{"compound": "a-SiO2 surface with an areal OH density of 4.1 × 10¹⁴ cm⁻²", "system": "reaction O-H* + Si3H8 → O-SiH2(SiH3)* + SiH4 (first ligand exchange), 1.45 nm² supercell", "method": "HSE06-D3(BJ)//r2SCAN+rVV10 with a ωB97M-V cluster correction", "remark": "not checked against measurements; one patch of a glass that a learned potential made", "energy change on reactant adsorption (adsorbed minus separated) [eV]": -0.83, "energy of the separated products relative to the separated reactants [eV]": -1.33, "ΔE_rxn from separated reactants to products still adsorbed on the surface [eV]": -1.51, "ΔE_des (gaseous product) [eV]": 0.18}
{"compound": "P6_3mc ZnO with a substitutional As_Zn concentration of 5.9×10²⁰ cm⁻³ (1.39% of Zn sites)", "system": "supercell with periodic neutral dopants, lattice constants from r2SCAN for the undoped host, m site, no spin-orbit", "method": "r²SCAN", "remark": "not checked against measurements; another form is close in energy, and other methods may prefer it", "calculated in-gap impurity band centroid above the valence band edge [eV]": 0.34, "calculated lowest energy of the dopant-induced band in the gap, referenced to the top of the valence band [eV]": 0.24, "calculated high-energy edge of the impurity band in the forbidden gap, measured from the top of the valence band [eV]": 0.36, "occupancy of the in-gap impurity band [%]": 100, "weight of the in-gap impurity states on the As site [%]": 12, "contribution from the neighbours of As to the impurity band in the band gap [%]": 61}
{"compound": "the gas-phase ligand exchange BBr2CH3 + Al(CH3)3 → BBr(CH3)2 + Al(CH3)2Br", "method": "CCSD(T)//ωB97X-D3(BJ)", "remark": "not checked against measurements; its basis overbinds saddles with such heavy atoms, so the barrier is probably too low", "enthalpy of activation at 298 K (singlet pathway, from separated reactants) [kJ/mol]": -9.4}
{"compound": "PtAl2", "space_group": "Fm-3m, #225", "method": "r²SCAN", "bulk electronic density of states at EF [states/(eV atom)]": 0.376}
{"compound": "α-In2Se3-type Al2S2Se monolayer ordered S-Al-Se-Al-S upward", "system": "in a form with sixfold metals and the middle anion off-centre, on its own relaxed lattice", "method": "LDA", "remark": "not checked against measurements", "energy relative to the polar form [meV per 5-atom cell]": -112.17}
{"compound": "rutile SnO2", "space_group": "P42/mnm", "system": "Ru on Sn's site, charge +1, spin 3/2, about D2h symmetry, nucleus: O with 1 Ru at 1.98 Å and 2 Sn at 2.11 Å, 1.98 Å from the atom with the most spin, mean of 2 alike", "method": "PBEsol on HSE06 geometries", "¹⁷O A_iso [MHz]": -0.63, "uniaxial hyperfine constant b of the oxygen-17 nucleus (A∥ = a + 2b) [MHz]": -4.34, "¹⁷O quadrupolar coupling constant CQ [MHz]": 6.05, "∫(ρ↑ − ρ↓) dV over the atom's Voronoi cell [electrons]": 0.114}
{"compound": "WSi2", "space_group": "I4/mmm, #139", "system": "C bound to the W vacancy, carbon with 5 Si in its first coordination shell", "method": "RPBE on rescaled r2SCAN geometries", "remark": "not checked against measurements", "Eb of interstitial C to the vacancy (no ZPE, Eb > 0 for attraction) [eV]": 1.63, "energy released when the vacancy captures an interstitial C atom (positive if exothermic, with r²SCAN zero-point correction) [eV]": 1.64}
{"compound": "gaseous TiCl4", "system": "name: titanium tetrachloride", "method": "binary-encounter-Bethe (BEB) theory on G0W0 levels//ωB97X-D3(BJ)", "remark": "not checked against measurements", "electron collisional ionisation rate coefficient in a Maxwellian plasma with kT_e = 2 eV [m³/s]": 2.3e-16, "electron collisional ionisation rate coefficient in a Maxwellian plasma with kT_e = 3 eV [m³/s]": 2.6e-15, "electron collisional ionisation rate coefficient in a Maxwellian plasma with kT_e = 5 eV [m³/s]": 2e-14, "electron collisional ionisation rate coefficient in a Maxwellian plasma with kT_e = 10 eV [m³/s]": 1.1e-13}
{"compound": "Ru self-diffusion along the coincidence interface of Ru(0001) with Ti-terminated TiN(111)", "system": "matched at 16:13 surface cells, rotated by 13.9°, TiN strained by 0.3% and 0.3%", "method": "GGA-PBEsol", "remark": "the same calculation in r2SCAN missed its lab check; an idealized interface", "Arrhenius activation energy for diffusion along [2-1-10], including any point-defect formation term [eV]": 4.21, "Arrhenius activation energy for diffusion along [01-10], including any point-defect formation term [eV]": 4.21, "activation energy difference relative to bulk diffusion, along the easiest direction [eV]": -1.36}
{"compound": "the reaction CoCl2* → CoCl* + Cl* on Si-terminated CoSi2(111) precovered with 16.1 Si per nm²", "system": "1.12 nm² cell", "method": "r2SCAN+rVV10//rev-vdW-DF2", "remark": "the same calculation in rev-vdW-DF2 missed its lab check on clean surfaces' barriers; it may split as it lands", "activation barrier relative to the adsorbed reactant [eV]": 0.92}
{"compound": "amorphous phase of In-Ga-Zn-O with 1:4:1 cation stoichiometry", "system": "O atom (bonded to 1 In and 2 Ga; 3.64 Å from the defect) at interstitial H (charge +1; as a hydroxyl; nearest metals Ga at 2.2 Å, Zn at 2.4 Å, Ga at 2.7 Å, In at 2.8 Å and In at 2.9 Å)", "method": "HSE06 on r2SCAN geometries", "remark": "such values missed their lab check; a learned potential made the glass", "¹⁷O quadrupole coupling constant (C_Q) [MHz]": -4.97}
{"compound": "HfSiO4", "space_group": "I41/amd", "system": "F on O's site next to P on Si's site, charge +1, spin 1/2, about Cs symmetry, nucleus: O with 1 Si at 1.64 Å and 2 Hf at 2.13 to 2.28 Å, 2.78 Å from the atom with the most spin, mean of 2 alike", "method": "r2SCAN on HSE06 geometries", "remark": "this charge is never the stable one", "¹⁷O quadrupolar coupling constant CQ [MHz]": -2.55, "∫(ρ↑ − ρ↓) dV over the atom's Voronoi cell [electrons]": 0.054}
{"compound": "S on As's site with added H near the interface of Al2O3 on As-terminated In0.5Ga0.5As(001)", "system": "4.0 Å into the In0.5Ga0.5As from interface 1, the upper As-terminated (001) face of In0.5Ga0.5As against Al2O3", "method": "r²SCAN", "remark": "one site in one model; not checked against measurements", "Eb (>0 bound) vs. interstitial H at 9.1 Å in In0.5Ga0.5As, EF = E_VBM(In0.5Ga0.5As) [eV]": 0.21, "E_bind(H) w.r.t. H_i 9.1 Å into In0.5Ga0.5As, positive if bound, EF = E_midgap of In0.5Ga0.5As [eV]": 0.40, "H trapping energy relative to the H interstitial 9.1 Å into In0.5Ga0.5As (positive = bound), EF = EC of In0.5Ga0.5As [eV]": 0.59}
{"compound": "a free-standing (112) film of 8 cation layers cut from tetragonal (P42/nmc) Hf0.5Zr0.5O2", "system": "indexed on a 3.6 × 3.6 × 5.2 Å cell, Hf and Zr in alternate planes, with 1 × (O replaced by 2 F) on each face per 37 Å² cell", "method": "r2SCAN+rVV10", "remark": "not checked against measurements; it may have no barrier to the lower form; only metastable", "surface energy (mean of both faces, relative to the crystal and free HF and H2O at 0 K) [J m⁻²]": 0.54, "energy measured from bulk monoclinic (P21/c) and reservoirs of free HF and H2O at 0 K [meV per cation]": 248.2, "excess energy over the most stable geometry identified for the same slab [meV per cation]": 48, "unsigned vacuum potential jump ΔV_vac between opposite faces [eV]": 0.22}
{"compound": "H-terminated Ge(111) (one H per surface Ge atom)", "system": "etch step (*Ge)SiBr3 + HCl(g) → *GeH + SiBr3Cl(g) (HCl breaking the last Si-Ge back bond), 1.25 nm² surface cell", "method": "r2SCAN+rVV10", "zero-point energy term ΔZPE in the reaction barrier from the adsorbed state [eV]": -0.06, "zero-point vibrational energy (ZPVE) contribution to the transition state energy relative to isolated reactants [eV]": -0.04, "zero-point energy term in the adsorption energy of the pre-reaction complex [eV]": 0.02, "ΔZPE of reaction (isolated reactants to isolated products) [eV]": 0.04}
{"compound": "gas-phase dissociative ionization e⁻ + AlMe(NMe2)2 → AlMe(NMe2)⁺ + NMe2 + 2 e⁻", "method": "CCSD(T)//ωB97X-D3(BJ)", "remark": "not checked against measurements", "thermochemical threshold Eth(0 K) [eV]": 10.25}